Ca1 Fe1 O6 Pb1 Ta1 in F-43m, cubic by RPBE -> calculated band gap 0.35 eV
O4 Ta1 W1 in P-42_1m, tetragonal by GGA-PBEsol -> density of states within about 0.4 eV of the Fermi energy 0.375 states/eV per atom
O7 Pb3 Ti2 in I4/mmm, tetragonal, on the lattice of Pb3Zr2O7 by LAK (remark: doubtful) -> hole conductivity effective mass (directional harmonic mean) 2.493 m_0
ordered Ga0.75Al0.25P0.75Sb0.25 in Pmm2, orthorhombic by r²SCAN -> calculated band gap 1.04 eV